DFT results

Ge2MoSiO6, atomically thin sheet
functional: rVV10
remark: doubtful: it includes the strain energy of another functional's geometry
E_mix (reference: GeMoO3 and GeSiO3 sheets of the same type): 127.4 meV per atom